At the DFT-r2SCAN level, RbAuF$_{6}$ in R-3 shows a formation energy of -1.69 eV atom⁻¹.
According to DFT-r2SCAN, CoPtAgAl3 in I4/mmm has a formation energy of -0.55 eV atom⁻¹.
At the DFT (LDA) level, Ga$_{6}$PAs$_{5}$ in C2 (remark: doubtful: it includes the strain energy of another functional's geometry) shows a formation energy of -0.34 eV atom⁻¹.
At the RPA@r2SCAN level, NbMoInC in P-3m1 shows a formation energy of -0.28 eV atom⁻¹.
At the MACE-MPA-0 (machine-learned potential) level, CaNi$_{2}$AlGa in I-4m2 shows a formation energy of -0.41 eV atom⁻¹.
According to PET-OMat-S (machine-learned potential), CsNa2Bi in R-3m has a formation energy of -0.35 eV atom⁻¹.
According to SCAN, CaV2O4 in Fd-3m has a formation energy of -2.83 eV atom⁻¹.
According to DFT-HSE06, Mg$_{2}$SiO$_{4}$ in P-3m1 has a formation energy of -2.91 eV atom⁻¹. Experiment gives Mg2SiO4 (Pnma) a formation enthalpy of -512.6 kcal/mol (298 K).
At the DFT-PBEsol level, AgInZnGeTe$_{4}$ in I-4 shows a formation energy of -0.13 eV atom⁻¹.
At the OFR2 level, CrPt5P in P4/mmm (remark: doubtful: it includes the strain energy of another functional's geometry) shows a formation energy of -0.34 eV atom⁻¹.
According to SevenNet-0+D3(BJ) (machine-learned potential), ZnSnN$_{2}$ in P2$_{1}$/c has a formation energy of -0.03 eV atom⁻¹.
At the rev-vdW-DF2 level, In2TeSe in P3m1 shows a formation energy of -0.37 eV atom⁻¹.
At the PET-OMAD-S (machine-learned potential) level, Cu2HgPbS3Se in Cm shows a formation energy of -0.22 eV atom⁻¹.
According to LAK, Sc$_{2}$GeTe in P3m1 (remark: doubtful: it includes the strain energy of another functional's geometry) has a formation energy of -0.87 eV atom⁻¹.
According to DFT-PBEsol, Cd3AsCl2Br in Pm has a formation energy of -0.67 eV atom⁻¹.
According to DFT-PBEsol, Cr$_{3}$Pb$_{3}$STe$_{5}$ in Cm has a formation energy of -0.08 eV atom⁻¹.
According to DFT-r2SCAN, Al$_{2}$Ga$_{2}$PAs$_{3}$ in F-43m has a formation energy of -0.56 eV atom⁻¹.
At the DFT-PBEsol level, MnRu$_{5}$Sn$_{6}$ in C2/m shows a formation energy of -0.05 eV atom⁻¹.
At the SevenNet-l3i5 (machine-learned potential) level, Ru3Cu4Co in Amm2 shows a formation energy of 0.25 eV atom⁻¹.
At the vdW-DF2 level, PuS in Pm-3m shows a formation energy of -1.76 eV atom⁻¹. In the lab, PuS (Fm-3m) shows a formation enthalpy of -105 kcal/mol (298 K).
According to DFT-PBEsol, HfZr3P4 in P-6m2 (P-6m2 order with 20% unlike pairs) has a formation energy of -1.47 eV atom⁻¹.
At the SCAN level, In$_{7}$Bi$_{2}$ in P-31m (remark: doubtful: it includes the strain energy of another functional's geometry) shows a formation energy of 0.07 eV atom⁻¹.
At the PET-OMAD-S (machine-learned potential) level, SrAuAl$_{2}$Ge in I4mm shows a formation energy of -0.61 eV atom⁻¹.
At the DFT-r2SCAN level, Mo8Co in I4/mmm shows a formation energy of 0.09 eV atom⁻¹.